At the G0W0@ωB97X-D3(BJ)//ωB97X-D3(BJ) level, gaseous SOBr2 (name: thionyl bromide) shows a binding energy of occupied level 1, counted from the highest, with levels of like energy grouped of 10.6 eV, a binding energy of occupied level 2, counted from the highest, with levels of like energy grouped of 10.9 eV, a binding energy of occupied level 3, counted from the highest, with levels of like energy grouped of 11.3 eV, a binding energy of occupied level 4, counted from the highest, with levels of like energy grouped of 11.7 eV, a binding energy of occupied level 5, counted from the highest, with levels of like energy grouped of 12.4 eV and a binding energy of occupied level 6, counted from the highest, with levels of like energy grouped of 12.4 eV.
At the r2SCAN+rVV10 level, the reaction O-AlMe(OiPr)* + NH3 → O-AlMe(NH2)* + iPrOH (co-reactant's ligand exchange; following O-H* + AlMe2(OiPr) → O-AlMe(OiPr)* + CH4; the grafted Al is bonded to one O and one OH of the surface) on OH-terminated α-cristobalite SiO<sub>2</sub>(101) with 4.9 OH nm⁻² as single silanols (cell area 1.63 nm²) shows a ΔZPE‡ relative to the adsorbed pre-reaction complex of -0.10 eV and a ZPE contribution to the barrier height measured from the separated reactants of -0.01 eV.
At the RPBE on r2SCAN geometries level, Mn diffusing by the vacancy mechanism in niobium disilicide (NbSi<sub>2</sub>) in P6<sub>2</sub>22 (occupying the Nb lattice site, associated with a missing Nb atom) (remark: the same calculation in r2SCAN missed its lab check; an upper bound; a lower path may be missing) shows a Q at fixed vacancy concentration of 4.36 eV.
At the LDA level, Hf<sub>0.5</sub>Zr<sub>0.5</sub>O<sub>2</sub>:Lu (Pca2₁, 6.25% cation-site substitution, 1.56% of O sites vacant for charge balance) (polar-phase (111) in-plane lattice, ε<sub>∥</sub> = -2%, this phase in its lowest-energy epitaxial orientation, single quasirandom Hf<sub>15</sub>Zr<sub>15</sub>Lu<sub>2</sub>O<sub>63</sub> supercell) (remark: not checked against measurements) shows a shortest pseudocubic lattice parameter of 4.981 angstrom, a median of the three pseudocubic lattice parameters of 5.009 angstrom and a longest pseudocubic lattice parameter of 5.153 angstrom.
According to RPBE, the NiAl(110)-supported Re_6 cluster (bare support) (minimum-energy configuration found, non-reacted with the surface) (remark: the same calculation in r2SCAN+rVV10 missed its lab check) has an E<sub>b</sub>/n relative to isolated adatoms (positive = attractive) of 1.86 eV, an energy cost of splitting off one atom as an isolated adatom of 2.51 eV, an energy per atom relative to the bulk metal of 1.84 eV, a mean adsorption energy per atom relative to free atoms (positive = exothermic) of 5.21 eV, a ΔE of fission into supported clusters of size 4 and 2 of 2.67 eV and a ΔE of fission into supported clusters of size 3 and 3 of 3.58 eV.
According to r2SCAN+rVV10//rev-vdW-DF2, the elementary step SiH<sub>3</sub>OC(CH<sub>3</sub>)(CHC(CH<sub>3</sub>)(O))(ads) → SiH<sub>2</sub>OC(CH<sub>3</sub>)(CHC(CH<sub>3</sub>)(O))(ads) + H(ads) on NiSi(010) with Ni/Si termination, indexed with axes b < a < c (remark: the same calculation in rev-vdW-DF2 missed its lab check; a lower, chelated state may have been missed; the barrier may be too low, as DFT didn't follow the whole path) has an intrinsic activation energy of the surface step, from the adsorbed reactant of 0.19 eV.
According to LAK, interstitial F in a stack of monoclinic HfO2(010) between TiN(001) electrodes with 7.5 more O per nm² (10.8 Å from the electrode's outer plane at interface 2, in the monoclinic HfO2, 9.4×10¹³ per cm²) (remark: one site in one model) has a charge state at the electrode Fermi level of -1 e, a defect-induced gain in Bader electrons of the electrode of -0.34 and a Bader charge of the F atom of -0.82 e.
According to r2SCAN ΔSCF on r2SCAN+rVV10 geometries, a surface Zr atom (bonded to 6 O; 0.9 Å below the adsorbate-free surface's top heavy atom) beside reacted SiMe3Cl (split into C3H9Si (on O) and Cl (on Zr)) on clean m-ZrO<sub>2</sub>(001) (0.93 nm⁻² coverage) (remark: its lab check passed, but had no case like this; the surface is metastable, as it has a lower form; other products may be lower; less sure for a transition metal in a compound) has a Zr 3d5/2 relative binding energy (substrate line set to zero) of 0.00 eV, an initial-state contribution to the Zr 3d5/2 core-level shift relative to the substrate peak of -0.09 eV and a final-state contribution to the Zr 3d5/2 core-level shift relative to the substrate peak of 0.09 eV.